Computed values

When the tantalum iridium germanide TaIrGe in No. 215 is calculated with HISS, the density of states within about 0.4 eV of the Fermi level is 0.317 states/eV per atom. When Fe₂S₃N in No. 12 (ordering with C2/m symmetry, 50% of pairs unlike) is calculated with DFT (PBEsol), the volume is 11 Å³ per atom. We ran optPBE-vdW on Pd6NiGa in P4/mmm and found that its volume is 15 Å³ per atom. We ran r2SCAN meta-GGA on Cs₂HI in No. 127 (biaxially strained by -0.5% in the (001) plane) and found that its volume is 43 Å³ per atom. When the cesium nickel bromide Cs₂NiBr₅ in No. 123 is calculated with WC, the largest spin moment on one atom is 0.394 μB. When the lanthanum silver antimonide LaAg₃Sb₂ in No. 164 is calculated with r2SCAN meta-GGA, the calculated smallest direct gap is 0.710 eV. We ran HSE06 hybrid DFT on BaSr2CaS4 in Cmmm and found that its calculated band gap is 3.2 eV. When SnGe₂SiO₈ in No. 81 is calculated with DFT (PBEsol), the onset of strong absorption (10 per μm) is 4.001 eV, the reflectance at 589 nm is 7.749 %, the refractive index at 589 nm is 1.772, the extinction coefficient at 589 nm is 0.000, the refractive index at 193 nm is 1.797 and the extinction coefficient at 193 nm is 0.416. We ran PBEsol+D3(BJ) on the gold aluminum sulfide AuAlS₂ in No. 84 (remark: doubtful: it includes the strain energy of another functional's geometry) and found that its energy of formation is -0.6 eV per atom. When the gallium aluminum arsenide Ga₅Al₃As₈ in No. 8 (4 GPa) is calculated with DFT (PBEsol), the volume is 22 Å³ per atom. When the Mo-Ru-Co compound MoRu₄Co₃ in No. 35 (1.5 GPa) is calculated with TASK (remark: doubtful), the density of states within about 0.2 eV of the Fermi level is 0.933 states/eV per atom, the spin polarisation near the Fermi level is -9.53 % and the largest spin moment on one atom is 1.663 μB. We ran HSE06 hybrid DFT on the magnesium cadmium mercury telluride Mg₂CdHgTe₄ in No. 82 (biaxially strained by +3% in the (001) plane, cell otherwise fixed) and found that its calculated smallest direct gap is 1.647 eV, its hole mass (harmonic mean over directions) is 0.329 m_e, its energy relative to the unstrained cell is 14.58 meV/atom and its mean in-plane stress, positive in tension is 2.175 GPa. When LiCN in Pnma (+3.6% shear strain between [001] and [010]) is calculated with HSE06 hybrid DFT, the mean electron mass is 1.33 electron masses. We ran DFT (PBEsol) on the cobalt iron bismuth oxide CoFeBi₂O₈ in No. 65 (biaxially strained by +0.75% in the (100) plane) and found that its volume is 12 Å³ per atom. We ran DFT (PBEsol) on beta-Cu₂BaS₂ (uniaxial [110] strain of +1.5%) and found that its energy relative to the unstrained cell is 0.863 meV/atom and its uniaxial stress, positive in tension is 1.033 GPa. We ran r2SCAN meta-GGA on the Ni-Pd-Cu-In compound Ni₂PdCuIn₂ in No. 156 and found that its density of states within about 0.2 eV of the Fermi level is 0.505 states/eV per atom. We ran mBEEF on the Pt-Co-Ni compound Pt₁₀CoNi in No. 10 (remark: not the ground state; doubtful: it includes the strain energy of another functional's geometry) and found that its energy of formation is 0.0 eV per atom. We ran DFT-LDA on the Co-Sn compound CoSn₄ in No. 68 (using the AuSn₄ cell parameters) and found that its density of states within about 0.2 eV of the Fermi level is 0.599 states/eV per atom. We ran HSE12 on Ge₃Bi₂Te₆ in No. 160 (uniaxial [112̄0] strain of -0.75%) and found that its calculated band gap is 0.0 eV. When unstrained Ge3Bi2Te6 (R-3m) is measured, the band gap is 0.24 eV (0 K). When the Yb-Ga-Al compound YbGa₂Al₂ in No. 139 is calculated with WC, the density of states within about 0.2 eV of the Fermi level is 0.439 states/eV per atom. When the rubidium mercury thallium chloride RbHgTlCl₆ in No. 149 (using the CsHgTlCl₆ cell parameters) is calculated with BLYP (remark: doubtful), the hole mass (harmonic mean over directions) is 4.934 m_e. When Ba2Lu2O5 in C2/m is calculated with RS-DDH, the calculated band gap is 5.4 eV. When α-Al₂SrO₄ (biaxially strained by -0.5% in the (010) plane) is calculated with DFT (PBEsol), the onset of strong absorption (10 per μm) is 5.649 eV, the reflectance at 589 nm is 7.721 %, the refractive index at 589 nm is 1.770, the extinction coefficient at 589 nm is 0.000, the refractive index at 193 nm is 2.193 and the extinction coefficient at 193 nm is 0.260. Experiment gives unstrained Al2SrO4 (P21) a refractive index of 1.649 (at 589 nm, least principal value). We ran r2SCAN meta-GGA on HgAg₂GeS₂Te₂ in No. 40 and found that its volume is 28 Å³ per atom. We ran PBEsol+SOC on U2Fe3Sn in P63/mmc (remark: doubtful) and found that its calculated band gap is 0.0 eV. When the Cr-Pt-Pd-Ni compound CrPtPdNi in No. 10 (biaxially strained by +0.8% in the (010) plane) is calculated with DFT (PBEsol), the net moment is 0.0 μB per atom. We ran DFT (PBEsol) on antiperovskite Co₄N (uniaxial [001] strain of -2%) and found that its energy relative to the unstrained cell is 4.996 meV/atom and its uniaxial stress, positive in tension is -8.369 GPa. We ran r²SCAN+D3(BJ) on Sb3Ga3N5As in P3m1 (+0.5% biaxial strain in the (0001) plane) and found that its volume is 18 Å³ per atom. We ran PET-OMat-S (machine-learned potential) on Pb₄GeS₂Se₃ in No. 166 and found that its lowest optical phonon at the zone centre (negative if imaginary) is -57.89 cm⁻¹. We ran DFT-LDA on the V-Fe compound V₂Fe in No. 164 (using the V₂Ru cell parameters) and found that its density of states within about 0.2 eV of the Fermi level is 1.235 states/eV per atom, its mean Fermi velocity is 2.574 10⁵ m/s and its largest spin moment on one atom is 0.000 μB. We ran r2SCAN meta-GGA on the Ca-Ag-Pd-Al compound Ca₂AgPd₃Al₄ in No. 115 (using the Sr₂AgPd₃Al₄ cell parameters) and found that its mean distance to the nearest neighbour is 2.704 Å and its mean distance from the Ca site to its 18 nearest neighbours is 3.444 Å. When WCl₃Br in No. 12 (1.5 GPa) is calculated with vdW-DF-C09, the volume is 22 Å³ per atom.